Computed values

Compound; Space group; Theory; 450 nm reflectance [%]; 550 nm reflectance [%]; 633 nm reflectance [%]; 650 nm reflectance [%]
monoclinic Mg₂In₅Bi₄; #10; r²SCAN+rVV10; 75; 75; 74; 74
trigonal Sc₂Ag₃Zn₄; #164; r²SCAN; 44; 54; 57; 59
tetragonal Ag₂Sb₃Te₃Se₂; #139; r²SCAN+rVV10; 67; 68; 67; 67
orthorhombic Ca₄PdGa₃; #25; r²SCAN; 51; 59; 59; 59
tetragonal SrMgIn₃; #119; r²SCAN; 58; 58; 60; 59
B2 MgAu; -; r²SCAN; 88; 88; 87; 87
tetragonal ScIr₂Si₂; #139; r²SCAN; 45; 46; 51; 51
orthorhombic LaAgGa₂; #62; r²SCAN; 62; 60; 60; 60
tetragonal LaPd₂Ge₂; #129; r²SCAN; 39; 50; 52; 54
trigonal BaSrPt₂As₂; #164; r²SCAN+rVV10; 37; 43; 57; 58
orthorhombic BaSrPdPt; #38; r²SCAN; 44; 43; 41; 42
trigonal Mg₂In₇; #162; r²SCAN; 89; 88; 87; 87
orthorhombic Nb₁₄IrPd; #65; r²SCAN; 56; 65; 67; 67
orthorhombic CaMgGa₆; #25; r²SCAN; 70; 68; 68; 69
tetragonal Y₂MoC₂; #136; r²SCAN; 42; 40; 48; 48
cubic CoRuZnGe; #216; r²SCAN; 47; 53; 56; 56
monoclinic La₄AsPTe₂; #10; r²SCAN+rVV10; 28; 27; 21; 19
tetragonal ThZn₃Ga; #107; r²SCAN; 61; 55; 59; 58
trigonal Mg₂Hf₄CN; #164; r²SCAN; 42; 47; 55; 56
trigonal Fe₇Co₂; #164; r²SCAN; 51; 56; 56; 56
orthorhombic Y₂In₅Sn; #55; r²SCAN; 69; 71; 72; 71
hexagonal Ba₅Ga₅Bi; #187; r²SCAN; 49; 47; 52; 53
rhombohedral Ba₄N₂F; #166; r²SCAN+rVV10; 26; 25; 24; 23
Y12Cu6Sn; Im-3; r²SCAN; 50; 55; 50; 50